With DFT-PBEsol, we obtain for CuBiSrS3 (space group Cmcm, No. 63) (remark: doubtful: it includes the strain energy of another functional's geometry) a ΔEf of -0.9 eV/atom.